Simulation summary

m-HfO2 (111) slab in vacuum (P21/c, 5 cation layers), 2 H2O adsorbed on each surface per 49 Å² cell by r2SCAN+rVV10 (remark: not checked against measurements) → surface stress along the 7.26 Å cell edge (tensile positive) 4.26 N/m, in-plane surface stress normal to the 7.26 Å lattice vector (positive = tensile) 0.70 N/m, absolute in-plane shear surface stress parallel to the 7.26 Å cell edge 0.83 N/m